Within PBEsol, a (010)-oriented surface of Ti<sub>3</sub>Se<sub>4</sub> (space group C2/m) (t<sub>film</sub> = 5.2 Å) is found to have a density of states N(E) averaged over approximately E<sub>F</sub> ± 0.2 eV of 0.786 states/eV per atom.